Calculated properties

Formula; Space group; System; Method; Result
CoAl3; Pm-3m; uniaxial strain ∥ [111]: +2.4%, transverse dimensions constant; EAM (force field); "E_strained − E_unstrained 3.503 meV/atom; uniaxial stress σ (positive in tension) 3.123 GPa"
Cu2InAlO4; P-6m2; +1% uniaxial strain along [0001]; PET-OMat-S (machine-learned potential); "E_strained − E_unstrained 1.339 meV/atom; uniaxial stress σ (positive in tension) 3.451 GPa"
MnP-type PtSi; -; +1% [100] uniaxial strain; PET-OMAD-S (machine-learned potential); "E_strained − E_unstrained 0.581 meV/atom; uniaxial stress σ (positive in tension) 1.284 GPa"
Li4GeO4; P-1; (001) in-plane biaxial strain of +1%; PBEsol; "E_strained − E_unstrained 0.665 meV/atom; average in-plane stress (tensile positive) 1.458 GPa"